DFT results

gaseous NF2Br⁻, doublet, in loosely held pieces, anion of: bromodifluoroamine by ωB97X-D3(BJ) → Hirshfeld partial charge on nitrogen 0.03 e, Hirshfeld charge on each F atom -0.07 e, Hirshfeld partial charge on bromine -0.88 e, Hirshfeld spin density on N 0.74, spin population (Hirshfeld) of each fluorine atom 0.10, Hirshfeld spin density on Br 0.06
gaseous NC4H8⁺, singlet, rearranged, cation of: the neutral radical of the pyrrolidino ligand by ωB97X-D3(BJ) → Hirshfeld partial charge on nitrogen 0.01 e